Calculated properties

Task: estimate the PET-OMAD-S+D3(BJ) (machine-learned potential) result for the (001) facet of Sc₂GaN₃ (space group I4/mmm) (slab thickness = 6.6 Å).
Answer: specific surface energy 1.72 J/m2

Task: estimate the r²SCAN result for the (001) facet of tetragonal rutile VO₂ (slab thickness = 5.7 Å) (remark: doubtful: it includes the strain energy of another functional's geometry).
Answer: specific surface energy 1.28 J/m2

Q: What does LAK give for the (010) facet of ordered Sn₀.₅Ge₀.₅O₂ (space group Cmmm) (slab thickness = 9.8 Å) (remark: doubtful: it includes the strain energy of another functional's geometry)?
A: The specific surface energy is 1.42 J/m2.

Q: What does PET-OMat-S (machine-learned potential) give for the (100) surface of MgTaNbO6 (space group P-421m) (4.7 Å film)?
A: The specific surface energy is 0.83 J/m2.

Task: estimate the CHGNet 0.3.0 (machine-learned potential) result for the (010) surface of FeB-type YNi (space group Pnma) (8.1 Å film).
Answer: specific surface energy 0.87 J/m2

Q: What does CHGNet 0.3.0 (machine-learned potential) give for the (001) facet of FeB-type TiSi (slab thickness = 7.5 Å)?
A: The specific surface energy is 1.50 J/m2.

Q: What does PBE give for the (110) facet of MoC (space group F4̄3m) (slab thickness = 8.2 Å) (remark: doubtful: it includes the strain energy of another functional's geometry)?
A: The specific surface energy is 1.82 J/m2.

Task: estimate the r²SCAN result for the (112̄0) facet of NiCuSb₂ (space group P3̄m1) (slab thickness = 8.1 Å).
Answer: specific surface energy 0.83 J/m2

Q: What does LDA give for the (010) surface of HfZr2N3 (space group Immm) (9.1 Å film) (remark: doubtful: it includes the strain energy of another functional's geometry)?
A: The specific surface energy is 1.91 J/m2.

Task: estimate the r²SCAN result for the (100) facet of LaCu₂Sn₂ (space group P4/nmm) (slab thickness = 9.0 Å) (remark: doubtful: it includes the strain energy of another functional's geometry).
Answer: specific surface energy 1.03 J/m2

Task: estimate the r²SCAN result for the (010) facet of ordered AlP₀.₄As₀.₄Sb₀.₂ (space group Imm2) (slab thickness = 4.0 Å).
Answer: specific surface energy 0.68 J/m2

Q: What does SevenNet-l3i5 (machine-learned potential) give for the (110) facet of Mn₃Al (space group Fm3̄m) (slab thickness = 8.1 Å) (remark: not the ground state)?
A: The specific surface energy is 1.62 J/m2.

Task: estimate the PBE+D3(BJ) result for the (001) facet of ZnSnSb₂ (space group P4̄m2) (slab thickness = 14.1 Å) (remark: doubtful: it includes the strain energy of another functional's geometry).
Answer: specific surface energy 0.46 J/m2

Q: What does MACE-MPA-0 (machine-learned potential) give for the (010) facet of marcasite CrSb₂ (slab thickness = 10.1 Å)?
A: The specific surface energy is 0.67 J/m2.

In the lab, TiO2 (rutile, P42/mnm) shows a mean surface energy of 2.2 J/m² (surface enthalpy).
Q: What does LDA give for the (001) facet of rutile TiO₂ (space group P4₂/mnm) (slab thickness = 5.8 Å)?
A: The specific surface energy is 1.39 J/m2.

In the lab, SiO2 (phase not stated) shows a mean surface energy of 0.307 J/m² (silica).
Q: What does LDA give for the (110) surface of SiO2 (space group I-4) (12.5 Å film) (remark: doubtful: it includes the strain energy of another functional's geometry)?
A: The specific surface energy is 1.80 J/m2.